First-principles data

SiAs2Se5 (P-1) / DFT-r2SCAN / calculated band gap 1.82 eV
Ga2CoFe (P4/mmm) / DFT-r2SCAN / calculated band gap 0.00 eV